Crystal	Symmetry	Theory	Hole effective mass in the heaviest direction [m_e]	Splitting between the top two valence bands at the VBM [eV]	Smallest splitting between the lowest and next conduction bands near the conduction band minimum [eV]	Minimum energy spacing between the highest and second-highest valence bands near the band edge [eV]	Mean in-plane effective mass of electrons me* [m_e]
InSeBr	C2/m	r2SCAN+rVV10	8.88	0.75	0.22	0.28	0.28